ωB97X-D3(BJ) run on gaseous Mn(OH)2⁻, quintet, anion of: dihydroxomanganese finished: Mn-O distance (center to ligand) = 1.886 Å, O-Mn-O angle = 168 degrees